CsO4I in F-43m / DFT (PBEsol) (remark: without LO-TO splitting) / top zone-centre optical mode: 824 cm⁻¹
2H-TaS2, +3% strain along [1-100], no Poisson relaxation / r2SCAN-L / calculated energy band gap: 0.0 eV
VIr7 in Fm-3m / BEEF-vdW / formation energy per atom: -0.2 eV/atom
BaSr2Zn in I4/mmm / DFT (PBEsol) / polycrystalline longitudinal sound velocity: 2.883 km s⁻¹ / vt (polycrystal): 1.738 km s⁻¹ / θD from elastic constants: 165.7 K
RuCuZn in P4/nmm / hybrid DFT (HSE06) / mean atomic volume: 13 A^3/atom
ZnO in R3m, uniaxial [0001] strain of +1.5% / DFT (PBEsol) / strain energy Es: 1.022 meV per atom / axial stress under uniaxial loading (tensile positive): 2.349 GPa
Pb6HgTe7 in I4/mmm / hybrid DFT (HSE06) / calculated lowest direct bandgap: 0.849 eV
CsLiPbF6 in P312 / CAM-B3LYP / calculated lowest direct bandgap: 8.855 eV
CdTlGaSe2Te2 in C2 / hybrid DFT (HSE06) / calculated energy band gap: 1.2 eV
Hg2Pd3 in C2/m, on the lattice of Hg2Ag3 / MACE-MPA-0 (machine-learned potential) (remark: without LO-TO splitting) / top zone-centre optical mode: 106 cm⁻¹
Mg2Cd4ZnS7 in R3m / DFT (r2SCAN) (remark: without LO-TO splitting) / top zone-centre optical mode: 398 cm⁻¹
hexagonal delafossite YCuO2, (0001) biaxial strain, ε = +1% / BLYP / strain energy Es: 1.461 meV per atom / mean in-plane normal stress in the tension-positive convention: 1.747 GPa
MgLa3Y2 in P4/mmm / DFT (PBEsol) / frequency of the lowest Γ-point optical mode (negative values denote imaginary frequencies): 50.54 cm⁻¹
BeS in P-3m1, (0001) biaxial strain, ε = -2% / HSE06+D3 (remark: without LO-TO splitting) / top zone-centre optical mode: 652 cm⁻¹
Li2LaBiTe4 in P2/m / hybrid DFT (HSE06) (remark: without LO-TO splitting) / top zone-centre optical mode: 199 cm⁻¹
Ba4Mn4Sn3Ge in I4mm / DFT (PBEsol) (remark: not the ground state) / frequency of the lowest Γ-point optical mode (negative values denote imaginary frequencies): 55.32 cm⁻¹
NiPtPb2 in P-3m1 / r2SCAN-L / electronic density of states near the Fermi level (within about 0.2 eV): 0.507 states/eV per atom / mean Fermi velocity ⟨vF⟩: 7.642 10⁵ m/s
RhCu2 in P-3m1 / PET-MAD-S 1.6 (machine-learned potential) / mean atomic volume: 12 A^3/atom
LiCu3TiS4 in P-43m / DFT (PBEsol) / K0: 60 GPa
YCu2Al3 in P6/mmm / MGGAC / electronic density of states near the Fermi level (within about 0.2 eV): 0.220 states/eV per atom
TiWCu in I4mm / DFT (r2SCAN) / mean atomic volume: 15 A^3/atom
TiAl3-type Pd3In in I4/mmm, (110) biaxial strain, ε = +2% / hybrid DFT (HSE06) / mean atomic volume: 16 A^3/atom
LiLa2AuO2Se2 in P-4m2, (001) biaxial strain, ε = +0.8% / DFT (r2SCAN) / unit-cell parameter a: 4.157 Å / unit-cell edge length c: 9.028 Å / crystal density: 7.149 g/cc / average nearest-neighbor distance: 2.530 Å / shortest bond length from Li to its first coordination sphere: 2.663 Å / maximum distance from Li to its first-shell neighbors: 2.939 Å
HfNbInAl in P4mm / PBEsol+DMFT / largest local d moment surviving at long times in the paramagnet: 0.064 μB / instantaneous d-shell moment (maximum over sites): 1.726 μB / quasiparticle mass enhancement: 1.049